DFT results

Within TASK on r²SCAN geometries, InAlP2 (P-4m2) with a substitutional Mg concentration of 6.8×10²⁰/cm³ (6.25% of Al lattice sites) (ordered alloy, neutral dopants in a periodic supercell, undoped r2SCAN lattice parameters, without SOC) (remark: the same calculation in HSE06 missed its lab check) is found to have an optical mass m_opt of the pristine host in the rigid-band approximation (RBA) at equivalent hole doping of 0.646 m0 and an unscreened intraband plasma energy ħω_p of the dopant-free host with the Fermi level rigidly shifted to the same hole density of 1.21 eV.

SiGe (F-43m) with V on 1.56% of the Si sites (3.7×10²⁰ cm⁻³) (ordered alloy, periodic array of neutral dopants, at the undoped r2SCAN lattice, no spin-orbit coupling) was studied in TASK on r²SCAN geometries (remark: the same calculation in HSE06 missed its lab check), where its optical mass m_opt of the pristine host in the rigid-band approximation (RBA) at equivalent hole doping equals 0.273 m0 and its unscreened intraband plasma energy ħω_p of the dopant-free host with the Fermi level rigidly shifted to the same hole density equals 1.36 eV.

Si3Ge (P-4m2) with a substitutional Be concentration of 7.5×10²⁰/cm³ (6.25% of Ge lattice sites) (ordered alloy, neutral dopants in a periodic supercell, undoped r2SCAN lattice parameters, without SOC) was studied in HSE06 on r²SCAN geometries (remark: this method missed its lab check), where its optical mass m_opt of the pristine host in the rigid-band approximation (RBA) at equivalent hole doping equals 0.375 m0 and its unscreened intraband plasma energy ħω_p of the dopant-free host with the Fermi level rigidly shifted to the same hole density equals 2.36 eV.

Within r²SCAN, AlSb (F-43m) with Be replacing 1.56% of the Al atoms (2.7×10²⁰ cm⁻³) (periodic dopant array, charge state q = 0, cell fixed to the undoped r2SCAN+rVV10 lattice, no SOC) (remark: the same calculation in HSE06 missed its lab check) is found to have an optical mass m_opt of the pristine host in the rigid-band approximation (RBA) at equivalent hole doping of 0.400 m0 and an unscreened intraband plasma energy ħω_p of the dopant-free host with the Fermi level rigidly shifted to the same hole density of 0.960 eV.

Within HSE06 on r²SCAN geometries, AlSb (F-43m) with Si on 6.25% of the Sb sites (1.1×10²¹ cm⁻³) (periodic array of neutral dopants, at the undoped r2SCAN+rVV10 lattice, no spin-orbit coupling) (remark: this method missed its lab check) is found to have an optical mass m_opt of the pristine host in the rigid-band approximation (RBA) at equivalent hole doping of 0.437 m0 and an unscreened intraband plasma energy ħω_p of the dopant-free host with the Fermi level rigidly shifted to the same hole density of 1.84 eV.

SiGe (F-43m) with Be on 3.12% of the Ge sites (7.3×10²⁰ cm⁻³) (ordered alloy, periodic array of neutral dopants, at the undoped r2SCAN lattice, no spin-orbit coupling) was studied in TASK on r²SCAN geometries (remark: the same calculation in HSE06 missed its lab check), where its optical mass m_opt of the pristine host in the rigid-band approximation (RBA) at equivalent hole doping equals 0.321 m0 and its unscreened intraband plasma energy ħω_p of the dopant-free host with the Fermi level rigidly shifted to the same hole density equals 2.51 eV.